DFT results

We ran r²SCAN with HSE06 band edges on interstitial hydrogen in beta-Bi2O3 and found that its (0/+) level relative to the valence band maximum is 2.67 eV and its (0/+) level's depth below the conduction band minimum is 0.00 eV.
When the (001) surface of CaN2F2 [C2/m] (F termination above Ca, from the bulk band edges) is calculated with r²SCAN+rVV10, the ionization energy is 9.23 eV.
We ran r²SCAN+rVV10 with HSE06 band edges on interstitial hydrogen in α-Bi2O2(SeO3) (growth conditions giving the lowest defect formation energy) and found that its defect formation energy E^f for a mid-gap Fermi level is 0.71 eV.
When a defect pair of a silicon-on-nitrogen antisite defect and interstitial oxygen in β-Si3N4 [P63/m] is calculated with PBE0 (remark: Si_N–O_i(+1) can rearrange into a lower defect; the host may rearrange around Si_N–O_i(+1); Si_N–O_i can rearrange into a lower defect), the Eb for (Si_N–O_i) (q = +1) formed from Si_N (q = +1) + O_i (q = 0) (positive means attraction) is 2.88 eV.
When the (001) surface of CaCO3 [P-1] (O termination above CaC, from the bulk band edges) is calculated with r²SCAN, the ionization energy is 6.89 eV.
We ran r²SCAN with HSE06 band edges on In on Cd's site in AgCd2AlS4 [I-42m] (in the growth that favours it most) (remark: further charges may be stable) and found that its charge-state +1 formation energy (EF at the VB maximum) is -1.24 eV and its charge-state -1 formation energy (EF at the VB maximum) is 3.88 eV.
When Ge on La's site next to Hf on La's site in hexagonal La2O3 [P-3m1] is calculated with HSE06, the metastable (+/2+) level relative to the valence band maximum is 4.02 eV and the metastable (+/2+) level's depth below the conduction band minimum is 1.29 eV.
We ran r²SCAN+U on the (010) surface of Ba4Y2Fe2O11 [Pmc21] (O termination above 2 O) and found that its outward displacement of the outermost O atoms relative to the slab centre is -0.35 angstrom.
When the (110) surface of LaB6 [Pm-3m] (a half-occupied layer of LaB2 termination above 2 B) is calculated with r²SCAN, the γ_surf is 1.97 J/m².
When N on Te's site next to a vacancy of Te in ZnTe [F-43m] is calculated with HSE06 (remark: the host may rearrange around N_Te–v_Te(-1); N_Te–v_Te can rearrange into a lower defect), the μ_spin(q = -1) is 0 Bohr magnetons.
We ran HSE06 on a learned potential's paths on Y migration by the vacancy mechanism in YCrTeO6 [P-31c] (charge: 3, path: the easiest) and found that its migration barrier is 3.41 eV.
We ran r²SCAN with HSE06 band edges on a phosphorus substitutional on silicon in sillimanite (Al2SiO5) and found that its (0/+) level relative to the valence band maximum is 5.36 eV and its (0/+) level's depth below the conduction band minimum is 1.71 eV.
We ran r²SCAN+rVV10 on a random mixed crystal of Sc2Te1.125S1.875 [Fddd] and found that its enthalpy of mixing is 50.9 meV atom⁻¹, its regular-solution interaction parameter is 0.362 eV per shared site, its theoretical density is 4.03 g/cm^3 and its excess volume relative to Vegard's law is 0.6 %.
We ran r²SCAN on the (0001) surface of CaZnGe [P-6m2] (ending in Ca over ZnGe and, on the other side, ending in ZnGe over Ca, ZnGe and Ca) and found that its surface energy γ̄ (mean of top and bottom surfaces) is 1.16 J/m² and its mean direction-averaged surface stress (tensile positive) is -0.2 N/m.
When a random mixed crystal of Ca2Ge0.75Si0.25O4 [Pnma] is calculated with r²SCAN, the formation energy per atom is -2.93 eV atom⁻¹.
When the (10-12) surface of DyAl3Cl12 [P3112] (Cl termination above Cl and 2 Cl, from the bulk band edges) is calculated with r²SCAN+rVV10 (remark: 4f levels left out), the ionization energy is 8.24 eV.
When an oxygen vacancy in yavapaiite-type BaGe(PO4)2 (crystallographic site 4i, (x, y, z) = (0.32, 0, 0.88)) is calculated with r²SCAN with HSE06 band edges (remark: further charges may be stable), the zero-phonon line for electron capture in charge state +2 is 3.50 eV, the reorganization energy for electron capture by the q = +2 defect is 2.67 eV, the average phonon energy for electron capture in charge state +2 is 38 meV, the lower bound on the Huang–Rhys factor S for electron capture in charge state +2 is 70.9 and the classical CC-diagram barrier to nonradiative electron trapping by a defect of charge +2 is 0.06 eV.
We ran r²SCAN on the (001) surface of K3HSe2O8 [C2/c] (ending in half a plane of K over K and 2 O) and found that its outward displacement of the outermost K atoms relative to the slab centre is -0.21 angstrom.
When a dysprosium substitutional on copper in CuGa2AsSe2 [I-4m2] is calculated with r²SCAN with HSE06 band edges (remark: further charges may be stable; 4f levels left out), the (+/2+) level relative to the valence band maximum is 0.85 eV, the (+/2+) level's depth below the conduction band minimum is 0.03 eV, the (0/+) level relative to the valence band maximum is 0.88 eV and the (0/+) level's depth below the conduction band minimum is 0.01 eV.
We ran r²SCAN+rVV10 with HSE06 band edges on a tin interstitial in SnPO3F [P21/c] (growth conditions giving the lowest defect formation energy) and found that its charge-state -2 formation energy (EF at the VB maximum) is 9.12 eV.
When O on N's site in Sc2(CN2)3 [R-3c] (in equilibrium with the phases into which the crystal would decompose) is calculated with r²SCAN with HSE06 band edges, the defect formation energy E^f for a mid-gap Fermi level is 1.93 eV.
We ran r²SCAN with HSE06 band edges on F on S's site in Cu6SnWS8 [F-43m] (site 16e at 0.38 0.38 0.38, in the growth that favours it most) and found that its charge-state +1 formation energy (EF at the VB maximum) is 0.32 eV, its charge-state 0 formation energy (EF at the VB maximum) is 1.60 eV and its charge-state -1 formation energy (EF at the VB maximum) is 2.59 eV.
We ran HSE06 on S vacancy in ZrOS [P213] (remark: further charges may be stable) and found that its (+/2+) level relative to the valence band maximum is 2.23 eV, its (+/2+) level's depth below the conduction band minimum is 1.31 eV, its (0/+) level relative to the valence band maximum is 2.63 eV and its (0/+) level's depth below the conduction band minimum is 0.91 eV.
When a neutral oxygen vacancy in SrVO3 [P21/m] (lattice site 2e, (x, y, z) = (0.52, 0.25, 0.12), at the O-rich chemical potential) is calculated with r²SCAN+U, the net magnetic moment change Δμ is 0.0 Bohr magnetons.